When amorphous ZnSnO3 is calculated with DD-PBE0 on r2SCAN+rVV10 cells (remark: a learned potential made the glass), the calculated gap with tail states is 3.04 eV.
When amorphous CaMgSi2O6 is calculated with HSE06 on r2SCAN+rVV10 cells (remark: a learned potential made the glass), the calculated gap with tail states is 5.90 eV.
We ran HSE on amorphous SnO2 (remark: a learned potential made the glass; not checked against measurements; this method's gaps are too narrow, to judge by measurements on In-Ga-Zn oxides; larger cells give narrower gaps) and found that its calculated gap with tail states is 2.01 eV.
When amorphous Al2SiO5 is calculated with HSE06 on r2SCAN+rVV10 cells (remark: a learned potential made the glass), the calculated gap with tail states is 5.75 eV.